## monoclinic HfO2 (P21/c, No. 14), P dopant on a Hf site, spin-polarized, total moment 0 μB at charge state +1 and 1 μB at charge state 0, not the lowest-energy structure but a metastable one at charge state 0
HISS results
remark: one charge is never the lowest (negative U); from an extrapolated curve; such barriers missed their lab check, and real ones can be far lower
classical electron capture barrier at charge +1 from the configuration coordinate diagram: 0.07 eV
Marcus barrier height for electron trapping at the defect with charge +1: 0.08 eV

## 4H-SiC, Ag dopant on a Si site, at the h site of Si, total magnetic moment 2 μ_B for q = -1 and 1 μ_B for q = -2
HISS results
remark: the spin is unsure; from an extrapolated curve; such barriers missed their lab check, and real ones can be far lower
classical electron capture barrier at charge -1 from the configuration coordinate diagram: 0.86 eV